Computed values

We ran DFT-HSE06 on a Ti–Zr defect pair (Ti_Al–Zr_Al) in wurtzite aluminum nitride (charge 0, spin 1, about Cs symmetry, nucleus: Al with 4 N at 1.86 to 1.89 Å, 5.46 Å from the atom with the most spin, mean of 2 alike) (remark: the ground state is unsure; the isotropic part lacks core polarization) and found that its isotropic ²⁷Al hyperfine coupling a is 5.74 MHz and its axial ²⁷Al hyperfine coupling b (A∥ = a + 2b) is 0.46 MHz.